DD-PBE0 on HSE06 geometries gives an interstitial vanadium atom neighboring Au at a substitutional site in c-Si (charge 0, spin 1, about C3v symmetry, nucleus: Si with 4 Si at 2.33 to 2.36 Å, 4.79 Å from the atom with the most spin, mean of 3 alike) a Voronoi spin population of the atom of 0.010 electrons.
PBEsol on HSE06 geometries gives S replacing O (S$_{O}$) in m-ZrO$_{2}$ (charge +3, spin 1/2, on the O site with 3 Zr at a mean 2.09 Å, about C1 symmetry, nucleus: S with 1 O at 1.64 Å and 4 Zr at 2.52 to 3.09 Å, part of the defect and with the most spin) (remark: this charge is never the stable one) a Voronoi spin population of the atom of 0.470 electrons.
r2SCAN on HSE06 geometries gives the vacancy–B complex (v$_{Si}$–B$_{Si}$) in 3C-SiC (F$\bar{4}$3m) (3C polytype, charge -1, spin 1, about Cs symmetry, nucleus: C with 3 Si at 1.84 to 1.85 Å, 3.4 Å from the atom with the most spin, mean of 2 alike) (remark: the ground state is unsure; may be spin-contaminated) a Voronoi spin population of the atom of 0.682 electrons.
HSE06 predicts that Tc replacing Si (Tc$_{Si}$) in beta-Si$_{3}$N$_{4}$ (charge 0, spin 1/2, about Cs symmetry, nucleus: Si with 4 N at 1.71 to 1.75 Å, 3.01 Å from the atom with the most spin, mean of 2 alike) has a Voronoi spin population of the atom of 0.004 electrons and a d-projected spin magnetization within the atom's PAW sphere of 0.002 electrons.
r2SCAN on HSE06 geometries gives the Y–In complex (Y$_{Hf}$–In$_{Hf}$) in m-HfO$_{2}$ (charge -1, spin 1/2, about C1 symmetry, nucleus: Hf with 7 O at 2.06 to 2.16 Å, 2.1 Å from the atom with the most spin) (remark: this charge is never the stable one) a Voronoi spin population of the atom of -0.017 electrons.
r2SCAN on HSE06 geometries gives Al replacing La (Al$_{La}$) in hexagonal La$_{2}$O$_{3}$ (P$\bar{3}$m1) (charge -1, spin 1/2, about Cs symmetry, nucleus: La with 7 O at 2.35 to 2.70 Å, 8.62 Å from the atom with the most spin) (remark: the cell is far too small for this state) a Voronoi spin population of the atom of 0.004 electrons.
HSE06 predicts that the F–F complex (F$_{O}$–F$_{O}$) in HfZrO$_{4}$ (Pc) (polar orthorhombic phase, Hf and Zr in alternate (001) planes, charge -1, spin 1/2, on the O site with 1 Hf and 2 Zr at a mean 2.11 Å and the O site with 1 Hf and 2 Zr at a mean 2.11 Å, about C1 symmetry, nucleus: Zr with 6 O at 2.09 to 2.55 Å and 1 F at 2.14 Å, 3.31 Å from the atom with the most spin) (remark: this charge is never the stable one) has a Voronoi spin population of the atom of 0.154 electrons, a local s-channel spin population (PAW-sphere projection) of 0.016 electrons, a p-projected spin magnetization within the atom's PAW sphere of 0.003 electrons, a d-projected spin magnetization within the atom's PAW sphere of 0.082 electrons and a f-orbital spin population in the atom's PAW sphere of 0.001 electrons.
DD-PBE0 on HSE06 geometries gives the vacancy–N complex (v$_{P}$–N$_{P}$) in zinc-blende GaP (charge 0, spin 1/2, about C1 symmetry, nucleus: P with 4 Ga at 2.34 to 2.44 Å, 2.44 Å from the atom with the most spin) (remark: this charge is never the stable one) a Voronoi spin population of the atom of 0.067 electrons.
DD-PBE0 on HSE06 geometries gives the vacancy–Cu complex (v$_{O}$–Cu$_{Zn}$) in wurtzite ZnO (charge 0, spin 1/2, about Cs symmetry, nucleus: Cu with 3 O at 1.91 to 1.95 Å, part of the defect and with the most spin) (remark: this charge is never the stable one) a Voronoi spin population of the atom of 0.761 electrons.
DD-PBE0 on HSE06 geometries gives Cd replacing Si (Cd$_{Si}$) in quartz (SiO$_{2}$) (P3$_{2}$21) (charge +1, spin 3/2, about C1 symmetry, nucleus: Si with 4 O at 1.59 to 1.67 Å, 4.01 Å from the atom with the most spin) (remark: a lower, rearranged state exists) a Voronoi spin population of the atom of -0.003 electrons.
HSE06 gives the H–N complex (H$_{i}$–N$_{P}$) in zinc-blende InP (F$\bar{4}$3m) (charge 0, spin 1/2, about C3v symmetry, nucleus: P with 4 In at 2.55 to 2.56 Å, 6.34 Å from the atom with the most spin, mean of 3 alike) a Voronoi spin population of the atom of 0.016 electrons, a local s-channel spin population (PAW-sphere projection) of 0.003 electrons and a p-projected spin magnetization within the atom's PAW sphere of 0.008 electrons.
r2SCAN on HSE06 geometries gives As on N's site next to Sc on Ga's site in wurtzite GaN (P63mc) (charge +2, spin 1, about Cs symmetry, nucleus: Sc with 4 N at 2.04 to 2.26 Å, 1 As at 2.52 Å and 3 Ga at 2.73 Å, part of the defect, 2.52 Å from the atom with the most spin) a Voronoi spin population of the atom of 0.000 electrons.
PBEsol on HSE06 geometries predicts that Ir replacing Sn (Ir$_{Sn}$) in cassiterite (SnO$_{2}$) (charge +2, spin 1/2, about D2h symmetry, nucleus: Sn with 6 O at 2.04 to 2.16 Å, 3.75 Å from the atom with the most spin, mean of 4 alike) has a Voronoi spin population of the atom of 0.000 electrons.
HSE06 predicts that Ag replacing Ga (Ag$_{Ga}$) in zinc-blende GaAs (charge -1, spin 1/2, about C1 symmetry, nucleus: Ga with 4 As at 2.42 to 2.46 Å, 2.42 Å from the atom with the most spin) (remark: sensitive to the k-mesh) has a Voronoi spin population of the atom of 0.003 electrons, a local s-channel spin population (PAW-sphere projection) of -0.003 electrons, a p-projected spin magnetization within the atom's PAW sphere of -0.004 electrons and a d-projected spin magnetization within the atom's PAW sphere of 0.006 electrons.
r2SCAN on HSE06 geometries gives Nb on C's site in C (Fd-3m) (charge -1, spin 1, about Td symmetry, nucleus: C with 4 C at 1.49 to 1.56 Å, 2.59 Å from the atom with the most spin, mean of 12 alike) a Voronoi spin population of the atom of 0.027 electrons.
HSE06 predicts that Co on Si's site in Si2N2O (Cmc21) (charge 0, spin 5/2, about C1 symmetry, nucleus: Si with 1 O at 1.62 Å and 3 N at 1.71 to 1.73 Å, 2.98 Å from the atom with the most spin) has a Voronoi spin population of the atom of 0.017 electrons, a local s-channel spin population (PAW-sphere projection) of 0.001 electrons, a p-projected spin magnetization within the atom's PAW sphere of 0.004 electrons and a d-projected spin magnetization within the atom's PAW sphere of 0.007 electrons.